{"compound": "clean Cu(100)", "system": "surface Cu atom (bonded to 8 Cu, and to O of the adsorbate; 0.1 Å above the adsorbate-free surface's top heavy atom; one of 4 alike) beside intact adsorbed O3, coverage 0.99 × 10¹⁴ cm⁻²", "method": "r²SCAN ΔSCF on r²SCAN+rVV10 geometries", "remark": "at best metastable, as a reacted form is lower", "binding energy of the Cu 2p3/2 photoemission line (zero at the Fermi level, calibrated using one measured line) [eV]": 932.30, "ΔBE(Cu 2p3/2) vs. the substrate peak [eV]": -0.51, "ΔBE_initial(Cu 2p3/2) vs. substrate peak [eV]": -0.52, "final-state contribution to the Cu 2p3/2 core-level shift relative to the substrate peak [eV]": 0.01}